DFT results

formula  symmetry  system  theory  remark  calculated electronic band gap [eV]  experiment
GeSi₃O₈  P312  P312 order with 50% unlike pairs  PBE+D3  -  4.61  -
Li₂PdIn  F4̄3m  -  r2SCAN+rVV10  -  0.00  -
Ag₂BiPO₆  R3  +1.2% uniaxial strain along [0001]  PW91  -  0.00  -
cubic perovskite BaSnO₃  -  at 6 GPa  DFT-PBE  doubtful  0.90  BaSnO3 (perovskite, Pm-3m) at ambient pressure: band gap 3.1 eV
Ca₃AuN  Pm3̄m  -  PBEsol+D3(BJ)  -  0.00  -
Y₃In₂Ga₃  P6̄m2  -  DFT-PBEsol  -  0.00  -
GaAl  Cm  +6.75% shear strain between [001] and [010]  rev-vdW-DF2  -  0.00  -
TiTaN₂  P6̄m2  at 4 GPa  DFT-PBEsol  -  0.00  -
MgCdSe₂  R3m  -  LDA (VWN)  -  1.01  -
Cs₂LiBiCl₆  Fm3̄m  -  DFT-r2SCAN  -  4.06  -
Hf5Te4  I4/m  -  DFT-r2SCAN  -  0.00  -
NbSeTe  -  two-dimensional (2D) nanosheet, on the lattice of ReSeTe  DFT-HSE06  -  0.00  -
AlB₂N₃  C2/m  at 1 GPa  DFT-PBEsol  -  2.82  -
Cd₅HgTe₆  C2/m  at 2 GPa  DFT-PBE  -  0.00  -
BaSrHf₂O₆  Fm3̄m  +3% biaxial strain in the (001) plane  vdW-DF-cx  -  3.36  -
SiC₇  P4̄3m  +2.4% biaxial strain in the (001) plane  GW (G0W0 from PBE)  -  3.17  -
ZnHfF₆  Fm3̄m  -  DFT-PBEsol  -  6.10  -
SnZrO₃  Pm3̄m  started as Pm-3m  r2SCANh  -  2.70  -
wurtzite InN  P6₃mc  -  PBE0  -  1.35  band gap 0.7 eV (wurtzite, 298 K, approximate)
LiVS₃  R3c  -  DFT-PBE  -  0.39  -
spinel MgRh₂O₄  Fd3̄m  -  B3LYP  -  3.44  -
Ga₃P₂As  P3m1  -0.8% biaxial strain in the (0001) plane  GLLB-SC  -  2.06  -
HfPtS₄  P2/m  -  HSE06@PBE  -  1.43  -
Cd₂SSe  P3m1  +1.5% uniaxial strain along [0001], other dimensions held  r2SCAN+D4  -  1.16  -
LiFeF₄  I4₁/amd  -  mBJ  not the ground state  3.08  -
InGa₂AlSb₄  Pmm2  -0.75% biaxial strain in the (100) plane  HSE06@PBE  -  0.86  -
SnPtS₄  -  two-dimensional (2D) nanosheet, on the lattice of SnPtSe4  DFT-HSE06  -  2.34  -
BAs  Fmm2  -  DFT-HSE06  -  0.38  BAs (zincblende, F-43m): band gap 1.82 eV
B₄NP₂As  Amm2  -  DFT-PBEsol  -  0.00  -
Pb₃SnTi₂O₉  Cm  +1% uniaxial strain along [010]  LDA+U  doubtful: the cell may not be fully relaxed  2.52  -
TaNb₂WO₈  P1̄  -3% uniaxial strain along [010]  DFT-r2SCAN  -  0.00  -
HfZr2TiO8  P-4m2  at 16 GPa  DFT-HSE06  -  3.94  -